1. gas-phase reaction GeCl4(SMe2) → GeCl4 + Me2S: ωB97M-V//PBE0-D3(BJ) (remark: not checked against measurements; a ligand is only loosely held) bond dissociation enthalpy (BDE) at 298 K 14.6 kJ/mol, Gibbs free energy of reaction at 298 K and 1 bar -24 kJ/mol, Gibbs free energy of reaction at 500 K and 1 bar -54 kJ/mol, Gibbs free energy of reaction at 700 K and 1 bar -85 kJ/mol
2. hexagonal CdS (space group P6_3mc), Mg substituting for Cd at the I2 intrinsic stacking fault on (0001), q = 0: r2SCAN meta-GGA (remark: not checked against measurements) segregation energy at the site closest to the fault plane (negative = bound) 0.008 eV, segregation energy at the lowest-energy site near the fault (negative = bound) 0.002 eV, change in fault energy per 1% of sites, estimated for a dilute random solid solution 0.1 mJ/m²
3. gaseous Sb(NMe2), name: (dimethylamido)antimony: ωB97M-V//ωB97X-D3(BJ) (remark: not checked against measurements; a ground state's spin is unsure) vertical IE 6.96 eV, IP_ad 6.85 eV, EA_vert 0.95 eV, adiabatic electron affinity 1.07 eV
4. Al,Ta-codoped polar orthorhombic ZrO2 (Pca2₁) with 3.12% Al and 3.12% Ta on the cation sites, zero stress, single Zr30AlTaO64 SQS, single domain, axis 1 ∥ long axis, axis 3 ∥ P (fluorite reference): DFT (PBEsol) (remark: not checked against measurements) elastic constant C11 343 GPa, elastic constant C22 369 GPa, elastic constant C33 365 GPa, elastic constant C23 124 GPa, elastic constant C13 104 GPa, elastic constant C12 133 GPa
5. SrTiO3 perovskite, I4cm film in (001) orientation, strained -3% along both in-plane directions, a ≤ b in the pseudocubic basis: PBEsol on r2SCAN+rVV10 geometries (remark: not checked against measurements) a-axis Born effective charge averaged over the Sr atoms 2.49 e, mean strontium dynamical effective charge along the b axis 2.49 e, site-averaged BEC of Sr along c 2.66 e, a-axis Born effective charge averaged over the Ti atoms 7.17 e, mean titanium dynamical effective charge along the b axis 7.17 e, site-averaged BEC of Ti along c 5.65 e
6. B-Nb2O5 (space group C2/c), Ru on Nb's site: r2SCAN with HSE06 band edges (remark: less sure for a partly filled d or f shell; the host's gap is unsure) triple acceptor level (2-/3-) above E_v 3.51 eV, triple acceptor level (2-/3-) below E_c 0.55 eV
7. gas-phase reaction Ni(iPr-dad)2 → Ni(CH3CH(CH3)NCHCHNCHCH3)(iPr-dad) + CH3, iPr-dad: 1,4-diisopropyl-1,4-diazabutadiene: a collision-limit estimate on ωB97M(2)//PBE0-D3(BJ) with Lindemann falloff (remark: not checked against measurements; a ground state's spin is unsure) log10 of the upper-bound rate coefficient in s⁻¹ (300 °C, 100 Pa N2 buffer gas) -1.5
8. amorphous InGaZnO4 (cooled at 3 K/ps), O atom (bonded to 2 Ga and 1 Zn at 1.84 to 1.94 Å), defect-free, quenched sample 2: r2SCAN with semicore states (remark: such values missed their lab check; a learned potential made the glass; the sign means little, as η is near 1) nuclear quadrupole coupling constant C_Q of ¹⁷O 4.72 MHz
9. clean Mo(110), C atom (in C5O5W; bonded to O and W; one of 2 alike) of the adsorbed product of the step W(CO)6 → W(CO)5* + CO*, adsorption density 0.89 nm⁻²: r2SCAN+rVV10 (remark: the product may have lower forms) length of the C–O bond 1.14 Å, length of the C–W bond 2.03 Å, z − z(top heavy atom of the adsorbate-free surface) 3.8 Å
10. gas-phase dissociative ionization e⁻ + Pt(PMe3) → Pt + PMe3⁺ + 2 e⁻: CCSD(T)//ωB97X-D3(BJ) (remark: not checked against measurements; includes a large, rough spin-orbit shift; a ground state's spin is unsure) thermochemical threshold at 0 K 11.19 eV
11. gas-phase dissociative electron attachment e⁻ + MeNH2 → NHMe + H⁻, parent molecule: methylamine: ωB97M-V//ωB97X-D3(BJ) (remark: not checked against measurements) thermochemical threshold at 0 K 3.42 eV
12. Si3Ge (P-4m2) doped with aluminum to 2.5×10²⁰ cm⁻³ (2.08% of the germanium sites), ordered alloy, periodically repeated neutral dopants, lattice constants fixed at the undoped r2SCAN values, no SOC: TASK on r2SCAN geometries (remark: not checked against measurements) free-hole-to-acceptor ratio p/N_A 1
13. isolated neutral B–Hf atom pair, lowest-energy electronic solution found, vs. two non-interacting atoms: scalar-relativistic LDA (remark: not checked against measurements) interaction energy at a separation of 0.45 Å 767.6 eV, interaction energy at a separation of 0.5 Å 557.2 eV, interaction energy at a separation of 0.6 Å 311.2 eV
14. gaseous C5F10O⁺, doublet, cation of: perfluoro(3-methyl-2-butanone): ωB97X-D3(BJ) lowest F Hirshfeld atomic charge -0.05 e, maximum Hirshfeld atomic charge q_max(F) 0.02 e, lowest C Hirshfeld atomic charge 0.08 e, maximum Hirshfeld atomic charge q_max(C) 0.33 e, net atomic charge of oxygen in the Hirshfeld scheme 0.07 e, lowest Hirshfeld spin population (N_α − N_β) on one F atom 0.00
15. cubic diamond (C), N interstitial, charge +1, C2 but nearly C2v symmetry, local vibrational mode: the 3rd highest of 3: r2SCAN meta-GGA harmonic wavenumber ν̃ 1412 cm⁻¹, ν̃_harm (¹⁴N → ¹⁵N at the defect's N) 1393 cm⁻¹
16. orthorhombic TiSi2 (space group Fddd), Cl interstitial, Cl on the Si site with the host atom pushed off it, p(HCl) = p(H2) = 1 bar, assuming no compound formation: PBEsol on rescaled r2SCAN geometries (remark: not checked against measurements) common logarithm of the equilibrium Cl-to-host atom ratio in solid solution at 100 °C -65.4, common logarithm of the equilibrium Cl-to-host atom ratio in solid solution at 400 °C -38.5, common logarithm of the equilibrium Cl-to-host atom ratio in solid solution at 800 °C -25.9
17. N at the [1-10]-tilt Σ11 (113) symmetric grain boundary in fcc Cu, interstitial, 1.18 solute atoms/nm²: PBEsol + Landauer transport (remark: the same calculation in r2SCAN missed its lab check on pure metals' clean boundaries; may not be converged) additional specific resistance due to the solute 0.155 fΩ m², Sharvin-corrected specific resistance 0.220 fΩ m², mean electron reflectance 20.0 %, Landauer conductance per unit area 0.9089 ×10¹⁵ S/m²
18. decomposition of adsorbed CH3N(C)CH2CCH to adsorbed CH3N(C)CH2C and adsorbed CH on the Ni(111) surface: RPBE//rev-vdW-DF2 (remark: not checked against measurements) reaction energy with each species adsorbed separately 0.41 eV
19. CH3CH2CH2CH3(ads) → CH3CH2CH2CH2(ads) + H(ads) on Al-terminated γ-TiAl(110): rev-vdW-DF2 transition-state C–H bond length for the bond being broken 1.56 Å, rigid-slab imaginary frequency at the first-order saddle point, given as a positive number 1340 cm⁻¹, transition-state net Bader charge of the adsorbate -0.76 e, ZPE correction to E_a,fwd -0.18 eV
20. the gas-phase dissociative electron attachment e⁻ + IrCp(CO)(NH3) → Ir(CO)(NH3) + Cp⁻: PBE0-D3(BJ)//ωB97X-D3(BJ) (remark: not checked against measurements) thermochemical threshold at 0 K 1.21 eV
21. a rearranged form of amorphous HfO2 with F, after replacing 0.8 O per nm² by 2 F each, 1.20 nm² cell: RPBE//r2SCAN+rVV10 (remark: one patch of a glass that a learned potential made) vacuum potential energy step change from the unmodified surface, relative to the deep-slab potential -0.25 eV
22. wurtzite AlN with Ca on 8.33% of the cation sites and V on 4.17% of the cation sites, stress-free, one quasi-random Al42Ca4V2N48 cell: HSE06 hybrid DFT (remark: the same calculation in r2SCAN+rVV10 missed its lab check) square of the thickness-mode electromechanical coupling factor k_t 8.0 %
23. the reaction cyclo[CH(Si)CHCHCHCH]* → (Cp)* + Si* on Si-terminated NbSi2(10-12): rev-vdW-DF2 (remark: the barrier may be too low, as DFT didn't follow the whole path) transition-state Si–C bond length for the bond being broken 2.34 Å, rigid-slab imaginary frequency at the first-order saddle point, given as a positive number 138 cm⁻¹, transition-state net Bader charge of the adsorbate -0.82 e, ZPE correction to E_a,fwd -0.05 eV
24. cubic BAs (space group F-43m), interstitial P, charge -1, no free-carrier scattering, 1e20 defects/cm³: HSE06 (partly with r2SCAN force constants) + T-matrix and Boltzmann transport (remark: the same calculation in r2SCAN missed its lab check on dopants that give free carriers; from a small supercell, whose images affect the defect strongly) mean phonon scattering rate at 1.5 THz due solely to defect-induced IFC changes 0.30 ns⁻¹, mean phonon scattering rate at 2 THz due solely to defect-induced IFC changes 1.1 ns⁻¹, mean phonon scattering rate at 3 THz due solely to defect-induced IFC changes 13 ns⁻¹, mean phonon scattering rate at 4 THz due solely to defect-induced IFC changes 88 ns⁻¹, mean phonon scattering rate at 6 THz due solely to defect-induced IFC changes 73 ns⁻¹, mean phonon scattering rate at 8 THz due solely to defect-induced IFC changes 75 ns⁻¹